| formula | symmetry | functional | remark | formation energy from the elements [eV atom⁻¹] |
|---|---|---|---|---|
| K2PbBr4 | C2/m, monoclinic | r2SCAN+rVV10 | doubtful: it includes the strain energy of another functional's geometry | -1.74 |
| In5N2As3 | Imm2, orthorhombic | vdW-DF-cx | doubtful: it includes the strain energy of another functional's geometry | -0.06 |